DFT results

V2RuNiSn2 [I-42d] was studied in r2SCAN, where its mean electron effective mass equals 1.22 electron masses.